1. CaAg3In (I4mm), (100) surface plane, film 10.3 angstroms in thickness: GGA-PBEsol E_surf 0.82 J m⁻²
2. PtNi3 (R-3m), (11-20) surface plane, film 7.8 angstroms in thickness: BEEF-vdW magnetic moment per atom 0.61 μ_B/atom
3. Ti3IrO (I4/mcm), neutral Ti vacancy (14-fold site), 30-atom cell: r²SCAN+D3(BJ)-ATM mean density of states in a window of roughly ±0.4 eV centred on E_F 0.670 states/eV per atom
4. ordered In0.125Ga0.875Sb (Pmm2), neutral Ga on the Sb site (site 2 of 6), supercell size: 32 atoms, reference: pure elements: optB88-vdW (remark: doubtful: it includes the strain energy of another functional's geometry) ΔE_f 0.64 eV
5. Co8Ni2Pt (C2/m): EAM (force field) Hill-averaged shear modulus G_H 61.36 GPa, E_Hill 165.4 GPa, highest zone-center phonon frequency of the computed cell 301.7 cm^-1, ΔE_mix vs. C2/m Co8Ni3 and C2/m Co8Pt3 -3.588 meV/atom, Voigt-Reuss-Hill Poisson ratio ν_VRH 0.347, polycrystalline longitudinal sound velocity 5.016 km s⁻¹
6. vanadyl trifluoride, neutral missing O atom in a sheet, 40-site supercell: DFT-LDA (remark: doubtful) conduction band minimum below the vacuum level 6.65 eV
7. SrGaBi (Pnma), neutral Ga-on-Bi antisite, 24-atom cell, from the pure elements: r2SCAN meta-GGA ΔE_f 1.26 eV
8. BaZn2Al (R-3m): GAM mean density of states in a window of roughly ±0.2 eV centred on E_F 0.592 states/eV per atom, average Fermi velocity 5.282 10⁵ m/s